DFT results

Within r²SCAN+rVV10, a top Ba atom (originally bonded to 7 F) carrying 2 CO on BaF2(111) (1.48 nm² cell) (remark: a state may be metastable) is found to have a Bader charge on Ba of 1.71 e, a combined Bader charge of the ligands of -0.02 e, a displacement of the Ba atom toward the vacuum of 0.05 angstrom, a shortest surface bond of the Ba atom of 2.65 angstrom and a number of unbroken bonds between the Ba atom and the surface of 7.
Within DFT (r2SCAN), Ba_Ga in luzonite Ga0.75Al0.25As (atomically ordered alloy) is found to have a QTAIM charge of the Ba atom with the defect in the +1 charge state of 1.28 e, a QTAIM charge of the Ba atom with the defect in the 0 charge state of 1.30 e and a QTAIM charge of the Ba atom with the defect in the -1 charge state of 1.30 e.